Computed values

## ZrTi2SnS8 (P3m1), Se substituting for S (site 2 of 8), 1 in 24
r²SCAN+D3(BJ) results
substitutional energy: 0.55 eV

## AuCu3-type UTl3
DFT (LDA) results
density of electronic states g(E) within roughly 0.4 eV on either side of the Fermi level: 1.748 states/eV per atom
largest single-site spin moment (m_max): 2.471 μB
experimental value: ordered moment = 1.6 μB (AuCu3 type, for U, 4.2 K, neutron diffraction)

## Co2 Cu1 Ti2 (P4/mbm)
PET-OMat-S (machine-learned potential) results
cell volume per atom: 13.3 A^3/atom

## H6 Li1 Mn1 Rb1 Tl1 (P3m1)
DFT-PBEsol results
cell volume per atom: 13.1 A^3/atom

## ordered CdS0.625Se0.125Te0.25 (Pmm2), neutral selenium on the tellurium site (Se_Te), vs. pure elements, 32 atoms/cell
DFT-PBEsol results
energy of formation: -0.48 eV

## calcium tungstate (I41/a), substitutional yttrium on the calcium site (Y_Ca), dopant: Y, 25%
DFT (LDA) results
remark: doubtful: the moment doesn't fit the electron count, so bands are partly filled on this k-mesh
total spin magnetic moment of the cell: 0.822 μB
largest single-site spin moment (m_max): 0.228 μB

## GeSiC3 (Imm2)
MS2 results
density of electronic states g(E) within roughly 0.4 eV on either side of the Fermi level: 0.087 states/eV per atom

## Bi4 O11 V2 (P-1), substitutional tungsten on the vanadium site (W_V), substituted fraction x = 1/4
PBEsol+DMFT results
maximum long-time d-shell magnetic moment in the paramagnetic phase: 0.934 μB
instantaneous d-shell moment (maximum over sites): 1.612 μB